Co8 Si1(110) surface [I4/mmm, No. 139], t_film = 5.2 Å by PBEsol => net magnetization 1.40 μB per atom
tau-manganese aluminum [P4/mmm, No. 123], point defect Pd_Al, substitution level 1/16 by r2SCAN+rVV10 => near-Fermi-level density of states (DOS, window half-width ≈ 0.4 eV) 0.542 states/eV per atom, near-E_F spin polarization -39.58 %, net μ_spin per cell 44.7 Bohr magnetons, maximum local spin moment 3.040 Bohr magnetons
Ti6CSb2 [Fm-3m], (101) surface, 14.3 Å film by PBEsol => near-Fermi-level density of states (DOS, window half-width ≈ 0.2 eV) 1.075 states/eV per atom
ordered W0.5Mo0.5Ni [P4/mmm, No. 123], point defect Zr_W, substitution level 1/8 by HSEsol => near-Fermi-level density of states (DOS, window half-width ≈ 0.4 eV) 0.628 states/eV per atom
Ag1 Al1 S4 Si1 [I-4, No. 82], point defect Zn_Al, substitution level 1/5 by LDA (remark: doubtful) => net μ_spin per cell 0.008 Bohr magnetons, maximum local spin moment 0.001 Bohr magnetons
Pd1 Se2 Zr6, thin (10-10)-oriented layer, ca. 13 Å thick, in the ordered crystal's own setting, outermost Zr sites occupied by Ti by HSE06 => calculated band-gap energy 0.00 eV
Au2 K3 P2 Rb1 [Pm, No. 6], point defect Au_i^{×}, vs. pure elements, 32 atoms/cell by HSE06 (remark: doubtful: it includes the strain energy of another functional's geometry) => formation enthalpy 1.74 eV
Al2 C3 Nb2 Ti3 [R-3m, No. 166] by HISS => near-Fermi-level density of states (DOS, window half-width ≈ 0.4 eV) 0.254 states/eV per atom
Ru2CoNi [P-6m2] by OFR2 (remark: doubtful: it includes the strain energy of another functional's geometry) => heat of formation 0.15 eV per atom
Cr3 Ga2 Mn1 [Amm2, No. 38] by vdW-DF-cx => near-Fermi-level density of states (DOS, window half-width ≈ 0.4 eV) 0.763 states/eV per atom
Ge1 Hg1 K2 Se4 [I-42m, No. 121] by LDA => calculated minimum vertical band gap 1.568 eV
K2NiF4-type C2S(001) surface [I4/mmm, No. 139], t_film = 17.4 Å by HSE06 => average nearest-neighbor distance 1.952 angstrom, separation of the film's two opposite outermost atomic planes 15.22 angstrom, minimum nearest-neighbour distance 1.783 angstrom
Cd5ZnSe6 [P31m], (10-10) surface, 12.8 Å film by PET-MAD-S 1.6 (machine-learned potential) => surface formation energy 0.33 J/m2
Se8 Sn3 Te1, two-dimensional crystal by r²SCAN => valence band maximum below the vacuum level 5.78 eV
Y2RuCo [P4/mmm], Fe substituting for Ru, 1 in 8 by PBEsol => near-Fermi-level density of states (DOS, window half-width ≈ 0.4 eV) 0.867 states/eV per atom, near-E_F spin polarization -17.03 %, net μ_spin per cell 1.776 Bohr magnetons, maximum local spin moment 1.500 Bohr magnetons
CdO (cadmium(II) oxide) [Pmmn, No. 59], point defect V_Cd^{×} (site 1 of 2), 24-atom simulation cell, Cd-rich chemical potentials by r²SCAN => formation enthalpy 5.58 eV
Ca2 In1 Pd1 [P4/mmm, No. 123], point defect H_i^{×}, 32-atom supercell by r²SCAN => near-Fermi-level density of states (DOS, window half-width ≈ 0.4 eV) 0.481 states/eV per atom
S7 Se1 Ta3 W1 [Cm, No. 8], point defect V_Ta^{×} (site 3 of 3), vs. pure elements, 36 atoms/cell by r²SCAN (remark: doubtful: it includes the strain energy of another functional's geometry) => formation enthalpy 5.93 eV
Th3P4-type zirconium(IV) nitride, point defect Fe_Zr, substitution level 1/12 by TASK (remark: doubtful: the moment doesn't fit the electron count, so bands are partly filled on this k-mesh) => net μ_spin per cell 4.22 Bohr magnetons, maximum local spin moment 3.636 Bohr magnetons
α-tin by LDA+SOC => near-Fermi-level density of states (DOS, window half-width ≈ 0.4 eV) 0.098 states/eV per atom
Cu3 In1 O6 [Cmmm, No. 65] by PBEsol+DMFT => largest screened d-shell local moment in the paramagnetic phase 0.440 Bohr magnetons, largest instantaneous d-electron local moment 1.025 Bohr magnetons
Ba3Zn2Sn2 [C2/m], Sr substituting for Ba (8-fold site), 1 in 12 by PBEsol => near-Fermi-level density of states (DOS, window half-width ≈ 0.4 eV) 0.667 states/eV per atom
B6 Nb1 V2 [R-3m, No. 166] by LDA (remark: doubtful: it includes the strain energy of another functional's geometry) => mixing enthalpy with respect to P6/mmm VB2 and P6/mmm NbB2 41.61 meV per atom
Mg5VRh6 [Cmmm] by N12 => heat of formation -0.45 eV per atom